DFT results

Formula  Case  Theory  Remark  Result
amorphous InGaZnO₄ quenched at 270 K/ps  O atom (bonded to 2 In, 1 Ga and 1 Zn at 1.94 to 2.23 Å), defect-free, quenched sample 3  r²SCAN  such values missed their lab check; a learned potential made the glass  nuclear quadrupole coupling constant C_Q of ¹⁷O 3.76 MHz; EFG asymmetry parameter η 0.45
amorphous mixed oxide of indium, gallium and zinc in the atomic proportions 1:1:2  O atom (bonded to 2 In and 2 Zn; 3.74 Å from the defect) at an O vacancy holding two H (charge 0; as two H on metals; the missing O was bonded to 3 In and 1 Zn; nearest metals In at 2.1 Å, Zn at 2.3 Å, In at 2.5 Å, In at 2.6 Å and Zn at 3.4 Å)  HSE06 on r2SCAN geometries  such values missed their lab check; a learned potential made the glass; includes a lasting rearrangement of the glass  nuclear quadrupole coupling constant C_Q of ¹⁷O -1.86 MHz
non-crystalline Ga₂O₃  O atom (bonded to 3 Ga; 2.81 Å from the defect) at interstitial H (charge -1; as H on metal; nearest metals Ga at 1.6 Å, Ga at 2.4 Å, Ga at 2.6 Å, Ga at 2.9 Å and Ga at 2.9 Å)  LAK on r2SCAN geometries  such values missed their lab check; a learned potential made the glass; the structure isn't a minimum in HSE06; usually not the lowest form at this charge  nuclear quadrupole coupling constant C_Q of ¹⁷O 5.57 MHz
amorphous In-Ga-Zn oxide (In:Ga:Zn = 5:1:3)  O atom (bonded to 1 In, 1 Ga and 2 Zn; 3.91 Å from the defect) at interstitial H (charge +1; as a hydroxyl; nearest metals Zn at 2.2 Å, Ga at 2.4 Å, In at 2.5 Å, In at 2.8 Å and In at 2.9 Å)  HSE06 on r2SCAN geometries  such values missed their lab check; a learned potential made the glass  nuclear quadrupole coupling constant C_Q of ¹⁷O 4.65 MHz
amorphous In-Ga-Zn oxide (In:Ga:Zn = 2:1:1)  O atom (bonded to 4 In at 2.15 to 2.27 Å), defect-free, quenched sample 7  r2SCAN with semicore states  such values missed their lab check; a learned potential made the glass  nuclear quadrupole coupling constant C_Q of ¹⁷O -2.97 MHz
amorphous mixed oxide of indium, gallium and zinc in the atomic proportions 1:3:2  O atom (bonded to 2 Ga and 1 Zn; 3.03 Å from the defect) at an O vacancy (charge 0; the missing O was bonded to 1 In, 1 Ga and 2 Zn; nearest metals Ga at 1.4 Å, Zn at 1.4 Å, In at 2.5 Å, Zn at 2.7 Å and Zn at 3.4 Å)  LAK on r2SCAN geometries  such values missed their lab check; a learned potential made the glass  nuclear quadrupole coupling constant C_Q of ¹⁷O 4.28 MHz